DFT results

Calculations on the 5-cation-layer free-standing (111) slab of cubic P-43m HfO2 (1 HF adsorbed on each surface per 44 Å² cell) with PBEsol on r2SCAN+rVV10 geometries (remark: not checked against measurements; the film left that phase as it relaxed, and what it became depends on the search; sensitive to the arrangement of H) yield a magnitude of the difference between its faces' vacuum levels of 0.00 eV.
Calculations on a T-phase (P42/nmc) ZrO2 (001) film with 6 layers of metal ions and vacuum on both sides (indices for (a, b, c) = (3.6, 3.6, 5.2) Å, 2 H2O(ads) per 26 Å² on each side) with LDA on r2SCAN+rVV10 geometries (remark: not checked against measurements; the film left that phase as it relaxed, and what it became depends on the search; sensitive to the arrangement of H) yield a magnitude of the difference between its faces' vacuum levels of 0.00 eV.